r²SCAN gives an In atom (bonded to 6 O at 2.08 to 2.54 Å) in low-density amorphous InGaZnO4 (5.24 g/cm³) (defect-free, quenched sample 5) (remark: such values missed their lab check, which had only other elements; a learned potential made the glass) a quadrupole coupling C_Q of ¹¹⁵In of 159 MHz and a field-gradient asymmetry η of 0.72. rev-vdW-DF2 predicts that AlMe2Cl on clean NiAl(110) (coverage 1.08 per nm², intact) has a shortest bond from adsorbate Al to surface Ni of 2.51 Å. rev-vdW-DF2 predicts that the Ru(CH2C(CH)CH2) moiety bound to the (10-15) face of elemental ruthenium has a net Bader charge on the adsorbate of -0.47 e, a work function change on adsorption (one adsorbate per 1.35 nm²) of -0.28 eV and a highest harmonic wavenumber of the adsorbate of 3043 cm-1. PBEsol on HSE06 geometries predicts that C on Si's site next to Ge on Si's site in α-quartz SiO2 [P3221] (charge -1, spin 1/2, about C1 symmetry) (remark: this charge is never the stable one) has a net spin on all the C atoms of 0.01 electrons, a net spin on all the Ge atoms of 0.42 electrons, a net spin on all the O atoms of 0.55 electrons and a net spin on all the Si atoms of 0.02 electrons. r²SCAN on r²SCAN+rVV10 geometries gives an N atom (bonded to 3 H, and to Al of the surface) of intact adsorbed NH3 on bare α-Al2O3 (0001) substrate (coverage 0.73 per nm²) a Bader charge of N (ground state) of -1.33 e, a Bader charge of N (with the core hole, counting its charge) of -1.31 e and an adsorbate's gain of Bader electrons with the core hole (which overstates the charge transfer) of 0.11. ωB97M-V without VV10//ωB97X-D3(BJ) predicts that gaseous SiH(OH) (name: hydrido(hydroxo)silicon) has a dipole moment of 1.23 D. rev-vdW-DF2 predicts that the reaction Ru(acac)3* → Ru(acac)2* + acac* on Ru/Si-terminated CsCl-type RuSi(110) (acac: acetylacetonate) (remark: this method puts whole depositions too far uphill) has a reaction energy (each species adsorbed separately) of -1.48 eV. ωB97M-V//ωB97X-D3(BJ) predicts that the reactant complex of the gas-phase reaction CH3C(O)OH + Si(O)(OSiH3)2 → Si(OH)(OSiH3)2(OC(O)(CH3)) (singlet; second reactant: a molecular model of a silanone, which is an Si=O; surface modeled: silica) (remark: not checked against measurements) has an enthalpy at 298 K relative to the separated reactants of -124.8 kJ/mol. r²SCAN predicts that cubic Fe [Im-3m, no. 229] (in shear on (110) along [1-10], other stresses relaxed) (remark: functionals differ widely for this metal) has a true shear stress (at 1.4% shear strain) of 0.54 GPa, a true shear stress (at 3.5% shear strain) of 1.30 GPa, a true shear stress (at 7% shear strain) of 2.02 GPa, a true shear stress (at 10.5% shear strain) of 3.20 GPa, a true shear stress (at 14% shear strain) of 4.56 GPa and a true shear stress (at 17.5% shear strain) of 5.65 GPa. r²SCAN+rVV10 gives a surface Ti atom (bonded to 5 N, and to S of the adsorbate; 0.1 Å below the adsorbate-free surface's top heavy atom) beside intact adsorbed H2S on clean TiN(100) surface (coverage 0.86 per nm²) a shortest bond length Ti-N of 2.06 Å, a longest bond length Ti-N of 2.13 Å and a bond length Ti-S (to the adsorbate) of 2.70 Å. rev-vdW-DF2//r²SCAN+rVV10 gives acetic acid adsorbed on bare Si(100), with buckled dimers (p(2×2)) (coverage 0.85 per nm², intact) (remark: the same calculation in r2SCAN+rVV10 missed its lab check) an adsorption energy (negative if bound) of -1.38 eV. GGA-PBEsol predicts that wz-GaN ((0001) film at -2% biaxial strain, uniform polarization reversal through the layered hexagonal structure) (remark: not checked against measurements) has a switching barrier of 672.4 meV per formula unit. HSE06 on r²SCAN geometries gives an O atom (bonded to 1 In and 3 Zn; 3.54 Å from the defect) at interstitial H (charge +1; as a hydroxyl; nearest metals Zn at 2.4 Å, In at 2.8 Å, Zn at 2.8 Å, Zn at 2.8 Å and In at 2.9 Å) in non-crystalline In-Zn oxide of metal composition In:Zn = 1:5 (remark: such values missed their lab check; a learned potential made the glass; includes a lasting rearrangement of the glass) a quadrupole coupling C_Q of ¹⁷O of -2.32 MHz. ωB97M-V/SMD//B3LYP-D4 predicts that the transition state in the aqueous cleavage of the Ge-H bond of GeH(GeH3)(OH)-H (a cluster model of germanium) by HF (3 further explicit waters, etchant at 1 mol/L, direct path with no adduct; at this point: Ge-F forms, Ge-H breaks and 4 H transfers) has a Ge-H Wiberg bond order (bond to the leaving group) of 0.40, an intrinsic atomic orbital charge on the central Ge of 0.94 e, an intrinsic atomic orbital charge on the leaving H of -0.25 e and a Ge-F Wiberg bond order (forming bond) of 0.42. HSE06 predicts that host Hf-O bond close to the interface of an amorphous HfO2 film on amorphous In2O3 (2.0 Å into the amorphous HfO2 from interface 1, total charge 0, reaction: Hf-O + H2 → Hf-H + H-O) (remark: one path at one site in one model; an end point may not be fully relaxed; more than one step, with one saddle converged; not checked against measurements) has a forward barrier of 1.15 eV. ωB97M-V//r²SCAN+rVV10 gives the reaction GaBr2* + F* + SiBr4(g) → GaBr3* + SiFBr3(g) at a top Ga atom (originally bonded to 3 F and 2 O) on fluorinated β-Ga2O3(010), with 11.6 F per nm² (1.37 nm² cell) (remark: not checked against measurements; a state may be metastable; the surface is metastable, as it has a lower form) a reaction energy of the ligand's uptake of -0.20 eV. transition-state theory on optB88-vdW//r²SCAN+rVV10 gives the reaction O-H* + Mo(NtBu)2(NMe2)2 → O-Mo(NtBu)(NHtBu)(NMe2)2* (Mo(NtBu)2(NMe2)2 = bis(tert-butylimido)bis(dimethylamido)molybdenum) on amorphous MoO3 with 4.1 OH/nm² (model of the native oxide on Mo) (1.46 nm² cell, gas at 10 Pa) (remark: r2SCAN+rVV10 missed its lab check on sticking probabilities; a lower path may exist; an electron probably moves on adsorption; its electronic state is in doubt; one patch of a glass that a learned potential made; the adsorbed molecule is an ion; the product can fall back, so it assumes a further step that takes 1 s; with estimated vibrations) a log10 of the net rate per site in s⁻¹, ignoring competing reactions (150 °C) of 3.6, a log10 of the net rate per site in s⁻¹, ignoring competing reactions (250 °C) of 2.0, a log10 of the net rate per site in s⁻¹, ignoring competing reactions (350 °C) of -1.2 and a log10 of the net rate per site in s⁻¹, ignoring competing reactions (450 °C) of -3.7. r²SCAN+rVV10 on rescaled rev-vdW-DF2 geometries gives P in place of one Cu atom 3.7 Å below the Cu(110) surface (remark: the same calculation in rev-vdW-DF2 missed its lab check on pure metals) a substitution energy (P taken from gaseous PH3 minus 3/2 H2, Cu returned to solid Cu) of 0.00 eV. transition-state theory on rev-vdW-DF2//r²SCAN+rVV10 predicts that the etch step (*Si)2Ge(OH)2 + H2O(g) → (*Si)Ge(OH)3 + *SiH (H2O breaking the Ge-Si back bond; once the site has reacted with 1 H2O) on Si0.5Ge0.5(100)-(2×1), with one H on each dimer atom (at the Ge that starts bonded to O at 1.79, O at 1.80, Si at 2.40 and Si at 2.41 Å, whose 2.41 Å bond breaks, 1.22 nm² cell) (remark: r2SCAN+rVV10 missed its lab check on barriers; one random arrangement of the alloy) has a log10 of the rate of crossing the barrier in s⁻¹ (from the gas at 1 Torr, per free site, 25 °C) of -18.2, a log10 of the rate of crossing the barrier in s⁻¹ (from the gas at 1 Torr, per free site, 250 °C) of -9.7, a log10 of the rate of crossing the barrier in s⁻¹ (from the gas at 1 Torr, per free site, 600 °C) of -5.0, a log10 of the rate constant of crossing the barrier in s⁻¹ (from the adsorbed state, 25 °C) of -14.7, a log10 of the rate constant of crossing the barrier in s⁻¹ (from the adsorbed state, 250 °C) of -3.2 and a log10 of the rate constant of crossing the barrier in s⁻¹ (from the adsorbed state, 600 °C) of 2.9. r²SCAN predicts that an O atom (bonded to 2 Ga and 2 Zn; 3.00 Å from the defect) at an O vacancy holding one H (charge -1; as H on metal; the missing O was bonded to 1 Ga and 3 Zn; nearest metals Ga at 1.5 Å, Zn at 1.7 Å, Zn at 1.8 Å, Zn at 2.0 Å and Ga at 3.3 Å) in non-crystalline Ga-Zn oxide of metal composition Ga:Zn = 1:1 (remark: such values missed their lab check; a learned potential made the glass; metals trap two of the electrons, and in HSE06 such forms are almost never as stable as charge +1) has a quadrupole coupling C_Q of ¹⁷O of -2.77 MHz and a field-gradient asymmetry η of 0.49. r²SCAN gives an O atom (bonded to 1 In and 3 Ga; to 3 Ga without the defect; 2.65 Å from the defect) at an O vacancy (charge 0; the missing O was bonded to 2 In and 1 Ga; nearest metals In at 1.6 Å, Ga at 1.9 Å, In at 2.0 Å, Ga at 3.2 Å and Ga at 3.2 Å) in amorphous mixed oxide of indium, gallium and zinc in the atomic proportions 1:3:2 (remark: not checked against measurements; a learned potential made the glass; with the core hole its sign may differ) an initial-state O 1s binding-energy shift (relative to its element's mean in the defect-free film) of 0.44 eV and an initial-state O 1s binding-energy shift (relative to the same atom without the defect) of 0.34 eV. PW6B95-D3(BJ)//ωB97X-D3(BJ) gives the gas-phase silylation Cu(dmap)2 + SiH4 → Cu(SiH3)(dmap) + Hdmap (Hdmap: 1-dimethylamino-2-propanol, dmap: 1-dimethylamino-2-propoxide) (remark: not checked against measurements; the saddle lies below the separated products) an activation enthalpy at 298 K (from separated reactants, doublet path) of 86.3 kJ/mol. rev-vdW-DF2 predicts that CH3N(C)CH2CH2N(CH)CH3/CoAl(110) with mixed Al/Co termination has a net Bader charge on the adsorbate of -1.33 e, a work function change on adsorption (one adsorbate per 0.91 nm²) of -1.54 eV and a highest harmonic wavenumber of the adsorbate of 3033 cm-1. GGA-PBEsol predicts that perovskite-type CaTiO3 in which hafnium replaces 1 of the titanium atoms in 8 formula units (stress-free) (remark: not checked against measurements) has an energy relative to 0.875 perovskite CaTiO3 + 0.125 perovskite CaHfO3 of 34.7 meV per formula unit.